Relaxed structures from a DFT study of an O vacancy near the interface of SiO2 on the polar faces of 4H-SiC

They can include metastable forms and reference structures, such as a clean host or a free molecule. Learned potentials proposed many of the starting structures, and made any amorphous part.

A reaction's end (C91H10O63Si120), relaxed in r2SCAN:
284
Lattice="11.0972 0 0 -0.4268 11.089 0 -0.8096 0.6209 25.9901" pbc="T T T"
C 3.986 4.637 0.455
C 4.895 1.644 0.602
C 3.14 7.626 0.645
C 7.924 1.036 0.725
C 1.841 2.372 0.74
C 6.991 3.887 0.745
C 0.933 5.296 0.722
C 6.121 6.848 0.68
C 8.238 9.016 0.693
C 2.282 10.557 0.742
C 10.812 0.102 0.755
C 9.975 3.045 0.773
C 9.15 6.061 0.795
C 0.151 8.285 0.795
C 5.27 9.812 0.768
Si 3.581 2.904 1.196
Si 5.679 5.116 1.246
Si 2.713 5.848 1.167
Si 6.557 2.174 1.322
Si 7.816 7.309 1.336
Si 4.85 8.081 1.326
Si 1.862 8.818 1.342
Si 7 10.316 1.259
Si 4.001 11.047 1.334
Si 1.422 0.655 1.366
Si 0.568 3.573 1.373
Si 8.697 4.313 1.369
Si -0.261 6.58 1.422
Si 9.947 9.491 1.369
Si 9.597 1.359 1.484
C 3.587 2.896 3.138
C 2.719 5.84 3.12
C 1.438 0.664 3.247
C 6.562 2.149 3.214
C 8.703 4.352 3.244
C 5.691 5.105 3.165
C 7.846 7.312 3.22
C 4.854 8.069 3.208
C 1.876 8.804 3.227
C 7.006 10.308 3.18
C 4.007 11.037 3.219
C 9.573 1.384 3.32
C 0.588 3.604 3.251
C -0.25 6.568 3.277
C 9.97 9.516 3.251
Si 6.143 0.427 3.845
Si 3.157 1.178 3.839
Si 5.277 3.384 3.822
Si 2.312 4.122 3.809
Si 7.404 5.588 3.835
Si 4.421 6.336 3.81
Si 1.468 7.069 3.844
Si 6.566 8.567 3.827
Si 0.182 1.892 3.91
Si 8.268 2.629 3.875
Si 10.415 4.84 3.879
Si 9.553 7.798 3.878
Si 3.582 9.307 3.852
Si 0.591 10.024 3.873
Si 8.698 10.747 3.889
C 6.149 0.416 5.742
C 3.163 1.171 5.747
C 5.29 3.379 5.729
C 2.322 4.123 5.724
C 7.419 5.592 5.732
C 4.434 6.341 5.718
C 1.472 7.072 5.741
C 6.571 8.563 5.728
C 3.588 9.303 5.749
C 0.18 1.895 5.786
C 8.275 2.63 5.758
C 10.421 4.847 5.76
C 9.564 7.804 5.763
C 0.601 10.028 5.769
C 8.704 10.753 5.771
Si 1.463 0.668 6.397
Si 9.559 1.394 6.38
Si 6.565 2.137 6.368
Si 3.593 2.891 6.377
Si 0.62 3.627 6.375
Si 8.707 4.359 6.364
Si 5.709 5.108 6.352
Si 2.743 5.842 6.375
Si -0.236 6.576 6.366
Si 7.844 7.324 6.356
Si 4.865 8.065 6.363
Si 1.889 8.797 6.384
Si 9.991 9.53 6.394
Si 6.995 10.277 6.388
Si 4.018 11.026 6.382
C 8.719 4.359 8.244
C 5.713 5.112 8.239
C -0.225 6.582 8.245
C 7.85 7.332 8.234
C 1.467 0.672 8.29
C 9.565 1.393 8.255
C 6.568 2.129 8.255
C 3.6 2.887 8.281
C 0.632 3.63 8.256
C 2.747 5.843 8.277
C 4.873 8.065 8.262
C 1.895 8.798 8.277
C 9.999 9.536 8.28
C 7.002 10.281 8.282
C 4.022 11.023 8.282
Si 6.982 3.86 8.836
Si 9.151 6.115 8.827
Si 7.863 0.919 8.913
Si 4.871 1.654 8.937
Si 1.898 2.403 8.925
Si 10.029 3.109 8.851
Si 4.022 4.61 8.917
Si 1.042 5.348 8.912
Si 6.152 6.833 8.887
Si 3.177 7.567 8.917
Si 0.187 8.302 8.902
Si 8.285 9.047 8.902
Si 5.297 9.786 8.92
Si 2.321 10.525 8.917
Si -0.675 11.268 8.908
C 10.048 3.099 10.716
C 6.982 3.852 10.688
C 9.158 6.123 10.678
C 7.874 0.925 10.826
C 1.903 2.413 10.835
C 4.033 4.612 10.828
C 1.048 5.346 10.826
C 6.161 6.833 10.786
C 3.188 7.569 10.828
C 0.19 8.299 10.796
C 8.292 9.048 10.8
C 5.305 9.787 10.828
C 2.324 10.527 10.809
C -0.672 11.277 10.802
C 4.875 1.654 10.869
Si 8.729 4.358 11.11
Si 1.469 0.678 11.418
Si 5.767 5.096 11.393
Si -0.26 6.564 11.405
Si 7.877 7.303 11.394
Si 1.894 8.802 11.429
Si 10.011 9.546 11.403
Si 7.018 10.282 11.446
Si 9.584 1.429 11.458
Si 6.603 2.168 11.451
Si 3.597 2.905 11.508
Si 0.602 3.626 11.469
Si 2.761 5.845 11.468
Si 4.899 8.063 11.469
Si 4.021 11.002 11.486
C 8.742 4.344 12.835
C 1.48 0.681 13.277
C 5.817 5.084 13.273
C -0.282 6.538 13.309
C 7.902 7.275 13.293
C 1.882 8.8 13.308
C 10.02 9.563 13.275
C 7.025 10.284 13.337
C 9.588 1.457 13.441
C 6.624 2.182 13.381
C 0.571 3.632 13.434
C 2.787 5.861 13.383
C 4.924 8.059 13.415
C 4.028 10.986 13.415
C 3.586 2.926 13.476
Si 7.638 5.442 13.808
Si 8.358 2.884 13.891
Si 10.197 4.798 13.867
Si 4.563 6.303 13.937
Si 1.423 7.077 13.916
Si 9.599 7.818 13.856
Si 0.622 10.049 13.901
Si 8.734 10.781 13.943
Si 6.181 0.438 13.973
Si 3.169 1.152 13.974
Si 0.23 1.877 14.009
Si 5.354 3.416 13.968
Si 6.668 8.532 13.978
Si 3.564 9.222 14.043
Si 2.254 4.2 14.079
C 8.717 4.411 15.161
H 1.261 7.148 15.365
O 9.547 7.947 15.488
O 0.68 10.216 15.55
O 6.113 0.473 15.594
O 2.97 1.031 15.607
O 5.54 3.625 15.599
O 4.834 6.172 15.564
O 7.001 8.57 15.614
O 8.745 10.524 15.577
O 0.441 1.662 15.671
O 2.026 4.478 15.71
O 3.349 8.957 15.666
Si 8.503 9.011 16.146
Si 1.546 0.549 16.238
H 8.694 4.451 16.248
Si 5.243 4.921 16.526
H 10.438 1.759 17.116
Si 2.458 5.139 17.143
O 2.496 6.757 17.106
Si 3.117 8.258 17.126
Si 6.284 0.772 17.158
O 7.499 1.813 17.371
O 3.947 4.58 17.429
O 6.359 5.281 17.636
O 8.799 8.953 17.71
O 4.932 1.45 17.761
O 4.585 8.202 17.796
O 1.253 11.508 17.839
O 6.156 10.418 17.856
O 10.068 1.526 17.979
O 2.128 9.11 18.089
Si 8.672 2.163 18.436
O 1.61 4.633 18.426
O 8.822 3.783 18.584
Si 5.647 9.084 18.621
O 9.043 6.496 18.764
Si 8.449 7.996 18.962
O 6.829 8.063 19.043
Si 1.523 10.339 18.956
Si 4.635 2.231 19.155
Si 5.985 5.035 19.237
O 3.082 2.629 19.317
O 5.603 3.478 19.394
Si 8.804 5.087 19.553
Si 1.999 3.743 19.749
H 4.91 5.91 19.681
O 0.123 10.035 19.694
O 8.242 1.448 19.826
O 4.923 9.577 19.972
O 7.305 5.246 20.152
O 2.575 10.698 20.16
O 5.059 1.183 20.306
O 0.634 3.037 20.266
O 9.075 8.635 20.293
O 9.891 4.886 20.73
Si 4.124 10.791 20.664
H 4.288 7.479 20.809
Si -0.947 9.696 20.86
O 2.583 4.625 21.005
Si 8.752 1.185 21.332
Si -0.395 3.629 21.383
O 9.329 10.992 21.387
O 4.018 7.293 21.711
O 9.623 2.49 21.761
O 1.168 6.621 21.893
O -0.16 8.965 22.078
H 4.184 8.111 22.189
O 4.576 10.673 22.22
O 7.411 0.965 22.253
Si 1.864 5.216 22.367
O 0.549 4.196 22.605
Si 0.23 7.576 22.789
Si 5.652 11.569 23.074
O 9.964 6.772 23.189
O 5.211 1.628 23.79
O 3.922 3.706 24.119
O 8.807 4.451 24.087
O 1.13 7.839 24.122
O 2.598 1.544 24.331
O 9.724 2.018 24.316
O 4.949 5.989 24.259
O 3.909 8.233 24.293
O 6.622 8.243 24.265
O 2.311 10.089 24.308
O 8.674 10.354 24.329
O 6.138 10.678 24.321
O -0.046 11.232 24.322
Si 3.482 5.212 24.429
Si 9.569 5.864 24.46
Si 4.026 2.225 24.698
Si 5.271 7.487 24.805
Si 2.405 8.559 24.802
Si 7.275 9.66 24.832
Si 1.454 11.306 24.89
Si 9.589 11.612 24.883
Si 8.764 3.116 25.038
O 7.409 2.137 25.316
O -0.117 5.64 25.281
O 8.529 6.763 25.335
H 0.94 3.003 25.635
H 6.206 4.491 25.639
H -0.677 8.862 25.69
H 4.435 10.437 25.665

A reaction's end (C91H10O63Si120), relaxed in r2SCAN:
284
Lattice="11.0972 0 0 -0.4268 11.089 0 -0.8096 0.6209 25.9901" pbc="T T T"
C 3.991 4.637 0.458
C 4.9 1.647 0.622
C 3.144 7.625 0.647
C 7.93 1.036 0.726
C 1.845 2.371 0.749
C 6.996 3.886 0.744
C 0.94 5.295 0.724
C 6.12 6.846 0.665
C 8.24 9.015 0.689
C 10.812 0.101 0.76
C 9.983 3.044 0.774
C 9.155 6.06 0.788
C 0.155 8.285 0.799
C 5.274 9.813 0.771
C 2.286 10.552 0.762
Si 3.583 2.902 1.207
Si 5.685 5.117 1.245
Si 2.718 5.85 1.171
Si 6.564 2.174 1.328
Si 7.818 7.307 1.326
Si 4.853 8.079 1.325
Si 7.004 10.315 1.259
Si 4.005 11.045 1.345
Si 1.424 0.652 1.374
Si 0.573 3.572 1.378
Si 8.703 4.312 1.366
Si -0.257 6.58 1.421
Si 1.865 8.815 1.35
Si 9.949 9.489 1.371
Si 9.601 1.358 1.488
C 3.591 2.897 3.144
C 2.723 5.839 3.122
C 6.569 2.149 3.217
C 8.708 4.352 3.242
C 5.696 5.104 3.163
C 7.849 7.311 3.213
C 4.859 8.067 3.207
C 1.88 8.801 3.233
C 7.011 10.307 3.181
C 4.012 11.036 3.226
C 1.441 0.663 3.253
C 9.577 1.384 3.322
C 0.592 3.604 3.255
C -0.247 6.566 3.276
C 9.974 9.514 3.252
Si 6.149 0.427 3.848
Si 3.16 1.176 3.844
Si 5.282 3.384 3.824
Si 2.316 4.122 3.813
Si 7.408 5.587 3.833
Si 4.425 6.335 3.811
Si 1.471 7.067 3.846
Si 6.571 8.566 3.825
Si 0.186 1.891 3.914
Si 8.273 2.63 3.877
Si 10.419 4.84 3.88
Si 9.556 7.797 3.877
Si 3.586 9.305 3.855
Si 0.594 10.022 3.876
Si 8.702 10.746 3.891
C 6.154 0.415 5.743
C 3.167 1.171 5.75
C 5.295 3.378 5.729
C 2.325 4.122 5.726
C 7.422 5.592 5.73
C 4.437 6.34 5.718
C 1.475 7.07 5.742
C 6.575 8.562 5.727
C 0.184 1.895 5.789
C 8.279 2.63 5.759
C 10.424 4.847 5.76
C 9.567 7.803 5.761
C 3.592 9.302 5.751
C 0.604 10.027 5.77
C 8.707 10.753 5.772
Si 1.466 0.667 6.399
Si 9.562 1.394 6.381
Si 6.569 2.137 6.369
Si 3.597 2.891 6.379
Si 0.623 3.627 6.376
Si 8.71 4.359 6.364
Si 5.713 5.108 6.352
Si 2.747 5.841 6.376
Si -0.233 6.575 6.367
Si 7.848 7.323 6.355
Si 4.87 8.064 6.364
Si 1.893 8.796 6.385
Si 9.994 9.528 6.394
Si 6.999 10.276 6.389
Si 4.022 11.025 6.383
C 8.722 4.359 8.243
C 5.717 5.112 8.238
C -0.221 6.582 8.245
C 7.853 7.332 8.233
C 1.471 0.671 8.29
C 9.568 1.393 8.254
C 6.572 2.128 8.254
C 3.604 2.887 8.281
C 0.635 3.63 8.256
C 2.751 5.843 8.277
C 4.877 8.064 8.262
C 1.899 8.798 8.277
C 10.002 9.535 8.279
C 7.005 10.28 8.282
C 4.026 11.022 8.282
Si 6.985 3.86 8.835
Si 9.154 6.115 8.827
Si 7.866 0.919 8.913
Si 4.875 1.654 8.937
Si 1.902 2.403 8.924
Si 10.031 3.108 8.851
Si 4.026 4.61 8.917
Si 1.046 5.348 8.912
Si 6.156 6.832 8.886
Si 3.181 7.566 8.918
Si 0.191 8.302 8.902
Si 8.288 9.047 8.902
Si 5.301 9.785 8.92
Si 2.325 10.524 8.917
Si -0.672 11.268 8.907
C 10.051 3.099 10.714
C 6.985 3.852 10.687
C 9.161 6.123 10.677
C 7.877 0.925 10.824
C 1.906 2.413 10.833
C 4.036 4.612 10.827
C 1.052 5.346 10.826
C 6.165 6.832 10.785
C 3.192 7.569 10.827
C 0.193 8.298 10.794
C 8.294 9.048 10.799
C 5.308 9.786 10.827
C 2.327 10.527 10.808
C -0.669 11.277 10.8
C 4.878 1.654 10.868
Si 8.732 4.358 11.109
Si 1.472 0.679 11.415
Si 5.771 5.095 11.393
Si -0.257 6.564 11.404
Si 7.88 7.302 11.394
Si 1.897 8.802 11.427
Si 10.013 9.546 11.401
Si 7.02 10.283 11.446
Si 9.587 1.429 11.456
Si 6.606 2.167 11.45
Si 3.601 2.905 11.506
Si 0.605 3.626 11.466
Si 2.765 5.846 11.47
Si 4.903 8.062 11.469
Si 4.024 11.002 11.485
C 8.745 4.344 12.834
C 1.483 0.682 13.273
C 5.821 5.083 13.272
C -0.279 6.538 13.307
C 7.905 7.275 13.292
C 1.886 8.8 13.305
C 10.022 9.563 13.271
C 7.027 10.285 13.337
C 9.59 1.457 13.436
C 6.627 2.182 13.379
C 0.572 3.632 13.428
C 2.79 5.861 13.385
C 4.928 8.058 13.413
C 4.031 10.987 13.412
C 3.59 2.925 13.473
Si 7.641 5.442 13.807
Si 8.361 2.883 13.889
Si 10.2 4.798 13.865
Si 4.569 6.303 13.94
Si 1.425 7.078 13.915
Si 9.602 7.819 13.854
Si 0.624 10.05 13.893
Si 8.736 10.783 13.938
Si 6.182 0.439 13.977
Si 3.172 1.151 13.97
Si 0.231 1.878 14.005
Si 5.359 3.415 13.966
Si 6.671 8.533 13.978
Si 3.569 9.222 14.039
Si 2.255 4.196 14.073
C 8.722 4.41 15.159
H 1.256 7.154 15.363
O 9.549 7.95 15.484
O 0.679 10.218 15.539
O 6.105 0.482 15.596
O 2.97 1.032 15.602
O 5.552 3.622 15.596
O 4.848 6.167 15.567
O 7.004 8.575 15.613
O 8.748 10.53 15.572
O 0.438 1.663 15.666
O 2.017 4.463 15.703
O 3.367 8.955 15.659
Si 8.507 9.018 16.143
Si 1.543 0.549 16.229
H 8.7 4.45 16.246
Si 5.244 4.911 16.528
H 10.431 1.757 17.128
Si 2.463 5.133 17.126
O 2.529 6.741 17.066
Si 3.094 8.259 17.114
Si 6.271 0.78 17.164
O 7.495 1.818 17.368
O 3.942 4.554 17.416
O 6.341 5.276 17.655
O 8.815 8.97 17.704
O 4.928 1.48 17.763
O 1.249 11.505 17.828
O 4.518 8.269 17.866
O 6.135 10.427 17.862
O 10.062 1.538 17.996
O 1.991 9.052 17.994
Si 8.658 2.17 18.44
O 1.608 4.668 18.423
O 8.809 3.79 18.596
Si 5.641 9.101 18.663
O 9.035 6.505 18.755
Si 8.447 8.01 18.948
Si 1.512 10.298 18.909
O 6.829 8.052 18.995
Si 4.609 2.238 19.166
O 3.049 2.641 19.306
Si 5.952 5.053 19.256
O 5.555 3.501 19.432
Si 8.778 5.104 19.547
Si 1.991 3.775 19.737
H 4.896 5.953 19.71
O 0.125 10.066 19.702
O 8.218 1.458 19.828
O 2.657 10.568 20.023
O 5.053 9.603 20.067
O 0.606 3.084 20.245
O 7.285 5.259 20.157
O 5.017 1.187 20.311
O 9.072 8.653 20.279
O 9.864 4.919 20.735
Si 4.132 10.777 20.676
Si -0.951 9.714 20.857
O 2.569 4.634 21.017
H 1.367 1.405 21.102
Si 8.727 1.189 21.334
Si -0.435 3.657 21.371
O 9.309 11.001 21.386
O 9.609 2.5 21.748
O 1.851 1.039 21.849
O 1.231 6.651 21.93
O -0.174 8.959 22.068
O 4.532 10.714 22.248
O 7.393 0.982 22.264
Si 1.848 5.203 22.388
H 1.755 1.691 22.549
O 0.525 4.198 22.599
Si 0.236 7.592 22.796
Si 5.63 11.577 23.084
O 9.988 6.75 23.178
O 5.214 1.637 23.835
O 3.899 3.701 24.124
O 8.825 4.443 24.085
O 1.103 7.879 24.142
O 4.952 5.979 24.224
O 9.746 2.013 24.315
O 3.881 8.18 24.254
O 6.617 8.241 24.259
O 2.351 10.103 24.338
O 8.671 10.355 24.328
O 6.133 10.678 24.321
O 2.577 1.565 24.398
Si 3.484 5.209 24.447
O -0.042 11.202 24.354
Si 9.584 5.858 24.458
Si 4.025 2.229 24.729
Si 5.261 7.486 24.784
Si 2.41 8.563 24.802
Si 7.27 9.661 24.827
Si 1.458 11.293 24.914
Si 9.592 11.604 24.89
Si 8.781 3.108 25.039
O 7.429 2.129 25.318
O -0.103 5.638 25.281
O 8.542 6.76 25.327
H 0.944 3 25.645
H 6.213 4.487 25.638
H -0.669 8.864 25.694
H 4.437 10.442 25.668

A reaction's end (C91H10O63Si120), relaxed in r2SCAN:
284
Lattice="11.0972 0 0 -0.4268 11.089 0 -0.8096 0.6209 25.9901" pbc="T T T"
C 3.986 4.637 0.455
C 4.895 1.645 0.602
C 3.14 7.626 0.645
C 7.924 1.036 0.724
C 1.841 2.373 0.739
C 6.991 3.887 0.745
C 0.933 5.296 0.722
C 6.12 6.848 0.679
C 8.238 9.017 0.692
C 2.283 10.557 0.742
C 10.812 0.102 0.755
C 9.975 3.046 0.773
C 9.15 6.061 0.794
C 0.151 8.286 0.795
C 5.27 9.812 0.767
Si 3.581 2.904 1.196
Si 5.679 5.116 1.245
Si 2.713 5.848 1.167
Si 6.557 2.174 1.322
Si 7.817 7.309 1.335
Si 4.85 8.081 1.326
Si 1.862 8.819 1.342
Si 7 10.316 1.258
Si 4.002 11.048 1.333
Si 1.422 0.655 1.365
Si 0.568 3.573 1.372
Si 8.697 4.313 1.369
Si -0.261 6.581 1.421
Si 9.947 9.491 1.369
Si 9.597 1.359 1.484
C 3.587 2.896 3.138
C 2.719 5.841 3.12
C 1.438 0.664 3.247
C 6.563 2.149 3.214
C 8.703 4.353 3.244
C 5.691 5.105 3.165
C 7.846 7.313 3.219
C 4.854 8.069 3.208
C 1.876 8.805 3.227
C 7.006 10.308 3.18
C 4.007 11.037 3.219
C 9.573 1.384 3.319
C 0.588 3.604 3.251
C -0.25 6.568 3.276
C 9.97 9.516 3.251
Si 6.143 0.428 3.845
Si 3.157 1.178 3.839
Si 5.278 3.384 3.821
Si 2.312 4.122 3.809
Si 7.404 5.588 3.834
Si 4.421 6.336 3.81
Si 1.468 7.069 3.843
Si 6.566 8.567 3.827
Si 0.182 1.892 3.91
Si 8.268 2.629 3.874
Si 10.415 4.84 3.878
Si 9.553 7.798 3.878
Si 3.582 9.307 3.851
Si 0.591 10.024 3.873
Si 8.698 10.747 3.889
C 6.149 0.416 5.741
C 3.163 1.172 5.747
C 5.29 3.379 5.729
C 2.322 4.123 5.724
C 7.419 5.593 5.732
C 4.433 6.341 5.718
C 1.472 7.072 5.74
C 6.571 8.563 5.728
C 3.588 9.304 5.749
C 0.18 1.895 5.786
C 8.275 2.63 5.758
C 10.421 4.847 5.76
C 9.564 7.804 5.762
C 0.601 10.028 5.768
C 8.704 10.753 5.771
Si 1.463 0.668 6.397
Si 9.559 1.395 6.38
Si 6.565 2.137 6.368
Si 3.593 2.891 6.377
Si 0.62 3.627 6.374
Si 8.707 4.359 6.364
Si 5.709 5.108 6.352
Si 2.743 5.842 6.375
Si -0.236 6.576 6.366
Si 7.844 7.324 6.356
Si 4.865 8.065 6.363
Si 1.889 8.797 6.384
Si 9.991 9.53 6.394
Si 6.995 10.277 6.388
Si 4.017 11.026 6.381
C 8.718 4.359 8.244
C 5.713 5.112 8.239
C -0.225 6.582 8.245
C 7.849 7.332 8.234
C 1.467 0.672 8.29
C 9.564 1.393 8.255
C 6.568 2.129 8.254
C 3.6 2.887 8.28
C 0.632 3.63 8.256
C 2.747 5.843 8.276
C 4.873 8.065 8.262
C 1.895 8.798 8.277
C 9.999 9.536 8.28
C 7.001 10.281 8.282
C 4.022 11.023 8.282
Si 6.982 3.86 8.835
Si 9.151 6.115 8.827
Si 7.863 0.919 8.913
Si 4.871 1.654 8.937
Si 1.898 2.403 8.925
Si 10.028 3.109 8.851
Si 4.022 4.61 8.916
Si 1.042 5.348 8.912
Si 6.152 6.832 8.886
Si 3.177 7.567 8.917
Si 0.187 8.302 8.902
Si 8.285 9.047 8.902
Si 5.297 9.786 8.92
Si 2.321 10.525 8.917
Si -0.675 11.268 8.908
C 10.048 3.099 10.716
C 6.981 3.852 10.688
C 9.157 6.123 10.678
C 7.874 0.925 10.826
C 1.903 2.413 10.835
C 4.032 4.612 10.827
C 1.048 5.346 10.826
C 6.161 6.833 10.786
C 3.188 7.569 10.828
C 0.19 8.298 10.795
C 8.291 9.048 10.799
C 5.305 9.787 10.828
C 2.324 10.527 10.809
C -0.672 11.277 10.802
C 4.875 1.654 10.869
Si 8.728 4.358 11.11
Si 1.469 0.678 11.418
Si 5.767 5.096 11.393
Si -0.261 6.564 11.405
Si 7.877 7.302 11.394
Si 1.893 8.802 11.429
Si 10.01 9.546 11.403
Si 7.017 10.282 11.446
Si 9.584 1.429 11.458
Si 6.603 2.168 11.451
Si 3.597 2.905 11.508
Si 0.602 3.626 11.469
Si 2.761 5.845 11.468
Si 4.898 8.063 11.469
Si 4.021 11.002 11.486
C 8.742 4.343 12.835
C 1.48 0.681 13.277
C 5.817 5.083 13.273
C -0.282 6.537 13.309
C 7.902 7.275 13.293
C 1.882 8.8 13.307
C 10.02 9.562 13.275
C 7.025 10.283 13.337
C 9.587 1.456 13.441
C 6.623 2.182 13.381
C 0.57 3.632 13.434
C 2.786 5.861 13.382
C 4.923 8.059 13.415
C 4.028 10.986 13.415
C 3.585 2.925 13.476
Si 7.637 5.442 13.808
Si 8.357 2.883 13.891
Si 10.196 4.798 13.867
Si 4.563 6.303 13.937
Si 1.423 7.076 13.916
Si 9.599 7.818 13.856
Si 0.621 10.049 13.901
Si 8.734 10.781 13.942
Si 6.181 0.437 13.974
Si 3.169 1.151 13.974
Si 0.23 1.877 14.009
Si 5.354 3.415 13.968
Si 6.667 8.531 13.978
Si 3.563 9.222 14.043
Si 2.254 4.2 14.079
C 8.717 4.411 15.161
H 1.261 7.148 15.364
O 9.547 7.947 15.488
O 0.68 10.216 15.549
O 6.113 0.471 15.594
O 2.97 1.03 15.607
O 5.539 3.625 15.599
O 4.833 6.171 15.564
O 7 8.57 15.614
O 8.745 10.523 15.577
O 0.441 1.662 15.67
O 2.025 4.478 15.71
O 3.348 8.956 15.666
Si 8.503 9.011 16.146
Si 1.546 0.548 16.238
H 8.694 4.452 16.247
Si 5.242 4.921 16.527
H 10.438 1.757 17.116
Si 2.457 5.139 17.143
O 2.494 6.757 17.106
Si 3.116 8.257 17.126
Si 6.283 0.772 17.158
O 7.5 1.812 17.37
O 3.946 4.58 17.429
O 6.358 5.28 17.638
O 8.798 8.953 17.71
O 4.932 1.452 17.758
O 4.585 8.199 17.794
O 1.253 11.508 17.838
O 6.152 10.418 17.859
O 10.068 1.524 17.98
O 2.13 9.11 18.09
Si 8.673 2.163 18.435
O 1.608 4.63 18.425
O 8.823 3.783 18.582
Si 5.644 9.082 18.621
O 9.041 6.495 18.763
Si 8.448 7.996 18.962
O 6.828 8.064 19.044
Si 1.522 10.34 18.957
Si 4.634 2.231 19.154
Si 5.982 5.037 19.24
O 3.081 2.627 19.317
O 5.601 3.478 19.396
Si 8.803 5.086 19.552
Si 1.997 3.741 19.748
H 4.909 5.914 19.684
O 0.121 10.035 19.692
O 8.241 1.45 19.826
O 4.914 9.571 19.971
O 7.305 5.244 20.152
O 2.572 10.699 20.163
O 5.059 1.179 20.301
O 0.634 3.036 20.266
O 9.075 8.635 20.293
O 9.891 4.886 20.728
Si 4.122 10.79 20.664
H 4.243 7.558 20.809
Si -0.948 9.697 20.859
O 2.581 4.623 21.004
Si 8.753 1.187 21.332
Si -0.395 3.629 21.383
O 9.329 10.993 21.387
O 4.024 7.279 21.702
O 9.623 2.491 21.762
O 1.169 6.623 21.893
O -0.16 8.966 22.078
H 4.14 8.072 22.235
O 4.576 10.675 22.219
O 7.412 0.967 22.253
Si 1.865 5.217 22.365
O 0.548 4.198 22.604
Si 0.23 7.577 22.788
Si 5.652 11.57 23.074
O 9.964 6.772 23.189
O 5.211 1.629 23.791
O 3.921 3.706 24.119
O 8.808 4.451 24.086
O 1.13 7.84 24.122
O 2.598 1.544 24.33
O 9.725 2.019 24.316
O 4.949 5.989 24.256
O 3.908 8.231 24.29
O 6.622 8.243 24.265
O 2.312 10.089 24.308
O 8.675 10.355 24.329
O 6.138 10.679 24.32
O -0.046 11.232 24.322
Si 3.482 5.213 24.428
Si 9.57 5.864 24.459
Si 4.026 2.226 24.698
Si 5.272 7.487 24.805
Si 2.405 8.56 24.802
Si 7.275 9.661 24.831
Si 1.454 11.306 24.89
Si 9.59 11.612 24.883
Si 8.764 3.116 25.038
O 7.41 2.138 25.316
O -0.117 5.641 25.281
O 8.529 6.762 25.335
H 0.94 3.003 25.634
H 6.207 4.492 25.639
H -0.677 8.863 25.689
H 4.436 10.438 25.665
